Simulation summary

Calculations on trigonal O$_9$Sr$_3$Ti$_2$Zr [P-3m1] with r2SCAN meta-GGA (remark: doubtful) yield an orientationally averaged effective hole mass (harmonic average) of 1.218 m_e.